## MoS4W (P-6m2)
GFN1-xTB (tight binding) results
remark: doubtful: it relaxed to a cell whose proportions differ from the given one's by over 8%
elastic constant C44: 9.68 GPa
Poisson's ratio ν_H in the Hill approximation: 0.278

## Al3Ga3La2Pt4 (P6/mmm)
PET-MAD-S 1.6 (machine-learned potential) results
elastic constant C44: 46.10 GPa
maximum phonon frequency at Γ (simulation cell): 399.2 cm⁻¹

## Pb4Sn4S4Te3Se (R3m)
PET-OMat-S (machine-learned potential) results
elastic constant C44: 26.09 GPa
maximum phonon frequency at Γ (simulation cell): 171.8 cm⁻¹
excess enthalpy over a mechanical mixture of R3m PbSnSSe and R3m PbSnSTe: 3.638 meV per atom
Poisson's ratio ν_H in the Hill approximation: 0.279
isotropic aggregate V_P: 2.930 km/s
transverse acoustic velocity v_T in polycrystalline form: 1.623 km/s

## Co3CuNi2 (P-3m1)
PET-OMat-S (machine-learned potential) results
elastic constant C44: 71.99 GPa
Poisson's ratio ν_H in the Hill approximation: 0.287